When S on O's site in HfZrO4 in Pc (polar orthorhombic phase, Hf and Zr in alternate (001) planes, charge +1, spin 1/2, on the O site with 2 Hf and 1 Zr at a mean 2.11 Å, about C1 symmetry, nucleus: Zr with 6 O at 2.03 to 2.35 Å and 1 S at 2.50 Å, 2.5 Å from the atom with the most spin) is calculated with r2SCAN on HSE06 geometries (remark: this charge is never the stable one; the isotropic part lacks core polarization; in a test radical the isotropic part was over 25% off the all-electron value), the Zr-91 spin-dipolar hyperfine constant A_dip (A∥ = A_iso + 2A_dip) is 0.19 MHz.